Computed values

When Bi on C's site in C in Fd-3m (charge +1, no free-carrier scattering, 1e20 defects/cm³) is calculated with HSE06 (partly with r2SCAN force constants) + T-matrix and Boltzmann transport (remark: the same calculation in r2SCAN missed its lab check on dopants that give free carriers; from a small supercell, whose images affect the defect strongly), the average phonon-defect scattering rate at 4 THz due to the mass difference only is 39 ns⁻¹, the average phonon-defect scattering rate at 6 THz due to the mass difference only is 1600 ns⁻¹, the average phonon-defect scattering rate at 8 THz due to the mass difference only is 200 ns⁻¹, the average phonon-defect scattering rate at 12 THz due to the mass difference only is 73 ns⁻¹, the average phonon-defect scattering rate at 16 THz due to the mass difference only is 54 ns⁻¹ and the average phonon-defect scattering rate at 24 THz due to the mass difference only is 75 ns⁻¹.
We ran RPA@PBEsol//r2SCAN+rVV10 on AlCl3 adsorbed on Mo(110), with half a layer of O in threefold hollows (2×1) (coverage 0.89 per nm², intact) (remark: not checked against measurements; counts from the monomer, though the vapour can be largely dimers; at best metastable, as a reacted form is lower in r2SCAN+rVV10) and found that its E_ads (negative for stable adsorption) is -1.95 eV.
We ran optB88-vdW//rev-vdW-DF2 on Ti(CH3NCH2)(N(CH3)2) surface species on Al-terminated Al3Ti(110) (remark: the same calculation in rev-vdW-DF2 missed its lab check; the program warned about an electronic state) and found that its E_f (vs. Ti(s), CH4(g), NH3(g), H2(g)) is 1.45 eV.
We ran PBEsol on HSE06 geometries on a Si dangling bond (backed by three Si, a model of the Pb1 centre) (charge 0; spin moment 1 μB; 0.6 Å into the Si from the interface; nearest its centre are Si at 0.0 Å, Si at 2.3 Å and Si at 2.3 Å) in a stack of nitrided SiO2 on Si(001) (remark: atoms' shifts narrowly missed their lab check; one small model of the interface) and found that its mean defect-induced chemical shift of the silicon 2p binding energy (initial state, 2 atoms at 4.2 Å from the defect centre) is -0.01 eV.
When the gas-phase dissociative electron attachment e⁻ + TiF4(NH3) → TiF3(NH3)⁻ (as loosely held pieces) + F is calculated with PBE0-D3(BJ)//ωB97X-D3(BJ) (remark: not checked against measurements; a ground state's spin is unsure), the thermochemical onset at 0 K is 5.20 eV.
We ran r2SCAN on r2SCAN+rVV10 geometries on the reaction Si-O + HF → Si-F + H-O of one molecule with one Si-O bond in phosphosilicate glass with one P to eight Si (modelled as Si32P4O74) (at one 1.6 Å bond picked as typical, with the attacked Si bonded to 4 O, and the leaving O to 2 Si at an angle of 156° to the bond) (remark: the same calculation in r2SCAN+rVV10 missed its lab check on reaction energies; the glass is a bond-switching model) and found that its energy of reaction from the separated gas molecule and glass, negative when energetically favored is 0.22 eV.
When a surface O atom (bonded to Zn and In, and to Si of the adsorbate; 0.9 Å below the adsorbate-free surface's top heavy atom) beside intact adsorbed SiH3(NiPr2) on pristine surface of amorphous InGaZnO4 (adsorbed at an areal density of 0.86/nm²) is calculated with r2SCAN ΔSCF on r2SCAN+rVV10 geometries (remark: its lab check passed, but had no case like this; one small patch, and a learned potential made the glass; partly dissociated, with a bond stretched by over 18%; at best metastable, as a reacted form is lower; a bond of the surface opens), the O 1s binding energy (referenced to the vacuum level of the adsorbate-free surface, calibrated to one measured line) is 537.14 eV, the O 1s relative binding energy (substrate line set to zero) is 1.10 eV, the initial-state contribution to the substrate-referenced oxygen 1s binding-energy shift is 0.66 eV and the final-state (screening) contribution to the O 1s binding energy shift from the substrate line is 0.44 eV.
When the reaction [C2F3O2]* + Hf(NMe2)4 → NMe2* + [C2F3O2]Hf(NMe2)3* (Hf(NMe2)4 = tetrakis(dimethylamido)hafnium) at a full inhibitor layer of CF3COOH (bound by CF3COOH → C2O2F3* + ½ H2; 6.3 per nm²), less one molecule per cell, on bare Ru(0001) surface (1.57 nm² periodic slab model) is calculated with r2SCAN+rVV10 (remark: not checked against measurements; from a constrained structure, not a true saddle), the apparent barrier (transition state vs. separated reactants) is 0.52 eV.
When the reaction CCHCHCCCH2CC* + O* → CCHCHCCCHCC* + OH* on the Ir(211) surface is calculated with rev-vdW-DF2 (remark: this method missed its lab check), the activation energy Ea (reference: reactants adsorbed separately) is 1.71 eV.
We ran r2SCAN+rVV10 on a free-standing (10-10) film of 6 cation layers cut from wurtzite (P63mc) AlN (2×1 cell, with 4 H2O taken up on each face per 31 Å² cell) (remark: not checked against measurements) and found that its surface relaxation of the metal-layer spacing d_1,2 compared with the bulk crystal (first layer outermost, mean of both surfaces) is 29.4 %, its surface relaxation of the metal-layer spacing d_2,3 compared with the bulk crystal (first layer outermost, mean of both surfaces) is -0.2 % and its surface relaxation of the metal-layer spacing d_3,4 compared with the bulk crystal (first layer outermost, mean of both surfaces) is 0.0 %.
We ran HSE06 on an Ag dopant on a Ta site in B-tantalum pentoxide (remark: less sure for a partly filled d or f shell; the host's gap is unsure) and found that its (3+/2-) defect level above the top of the valence band is 1.45 eV, its (3+/2-) defect level below the bottom of the conduction band is 3.31 eV, its (2-/3-) defect level above the top of the valence band is 1.93 eV, its (2-/3-) defect level below the bottom of the conduction band is 2.83 eV, its (3-/4-) defect level above the top of the valence band is 3.00 eV and its (3-/4-) defect level below the bottom of the conduction band is 1.76 eV.
When the etch reaction MgCl2(s) + Hacnac(g) → MgCl(acnac)(g) + HCl(g) (acnac = 4-iminopent-2-en-2-olate) of solid MgCl2 in R-3m is calculated with ωB97M-V//r2SCAN+rVV10 (remark: only r2SCAN+rVV10 has a lab check's verdict), the overall reaction energy, normalized per atom removed is 2.24 eV.
When an isolated pair of neutral Co and Pd atoms (lowest electronic state found, head-on collision, by centre-of-mass energy) is calculated with scalar-relativistic PBE0 (remark: not checked against measurements), the minimum internuclear distance at a collision energy of 1 eV is 1.781 Å, the minimum internuclear distance at a collision energy of 3 eV is 1.681 Å, the minimum internuclear distance at a collision energy of 10 eV is 1.501 Å, the minimum internuclear distance at a collision energy of 30 eV is 1.289 Å, the minimum internuclear distance at a collision energy of 100 eV is 1.037 Å and the minimum internuclear distance at a collision energy of 300 eV is 0.813 Å.
When a pair of neutral N and Mo atoms in vacuum (Φ = V/VC, with VC the bare-nucleus Coulomb repulsion, lowest electronic state found) is calculated with scalar-relativistic r2SCAN (remark: not checked against measurements), the screening function at r = 0.15 Å is 0.343, the screening function at r = 0.2 Å is 0.269, the screening function at r = 0.25 Å is 0.214, the screening function at r = 0.3 Å is 0.169, the screening function at r = 0.35 Å is 0.134 and the screening function at r = 0.4 Å is 0.107.
We ran transition-state theory on HSE06-D3(BJ)//r2SCAN+rVV10 on the reaction H* + H* → H2(g) (recombinative desorption) at the two atoms of one dimer (Si-H and C-H) on H-covered Si(001)-2×1 (2.36 nm² cell) (remark: r2SCAN+rVV10 missed its lab check on barriers) and found that its common logarithm of the reaction rate constant over the barrier (s⁻¹) at T = 400 °C is -8.5, its common logarithm of the reaction rate constant over the barrier (s⁻¹) at T = 600 °C is -3.5, its common logarithm of the reaction rate constant over the barrier (s⁻¹) at T = 800 °C is -0.3 and its common logarithm of the reaction rate constant over the barrier (s⁻¹) at T = 1000 °C is 1.9.
When an O atom (of a hydroxyl; neighbours Ga at 2.02 Å (which has 5 O), Zn at 2.07 Å (4 O), In at 2.48 Å (6 O); H at 0.979 Å; 0.98 Å from the defect) at interstitial H (charge +1; as a hydroxyl; nearest metals Ga at 2.5 Å, Zn at 2.6 Å, In at 2.8 Å, In at 2.8 Å and In at 3.0 Å) in amorphous In-Ga-Zn oxide (In:Ga:Zn = 2:2:1) is calculated with r2SCAN with a full core hole (remark: such values missed their lab check; a learned potential made the glass), the change in oxygen K-edge X-ray absorption onset energy from that of the same atom without the defect is 2.07 eV and the defect-induced shift of the same atom's O K-edge absorption centroid is 0.68 eV.